Simulation summary

We ran DFT (PBEsol) on CeIrPt (space group Imma) and found that its density of states within about 0.2 eV of the Fermi level is 1.552 states/eV per atom.

We ran hybrid DFT (HSE06) on Ag2In2SeS3 (space group Pm) and found that its volume is 26 Å³/atom.